Simulation summary

Compound  Symmetry  Case  Theory  Remark  Total magnetization of the cell [μ_B]  Maximum spin magnetic moment on a single atom [μ_B]
ordered Cd0.5Zn0.5Te  P3m1, no. 156  Sb on the Cd site (Sb_{Cd}) (site 3 of 3), 1-in-12 replacement  PBE+D3  doubtful: the moment doesn't fit the electron count, so bands are partly filled on this k-mesh  0.673  0.464
GaAs (gallium(III) arsenide)  Cmc2_1, no. 36  neutral As-site vacancy (V_{As}), 32-atom supercell at +1% (10-10) epitaxial strain  PBEsol+D3  doubtful  0.122  0.010
SiO2 (silicon dioxide)  Fddd, no. 70  Sb on the Si site (Sb_{Si}), 1-in-12 replacement  DFT-PBEsol  -  1  0.191
ordered In0.75Ga0.25Te0.25Se0.75  P3m1, no. 156  Sb on the Te site (Sb_{Te}), 1-in-4 replacement  PBE+D3(BJ)  doubtful: the moment doesn't fit the electron count, so bands are partly filled on this k-mesh  0.572  0.118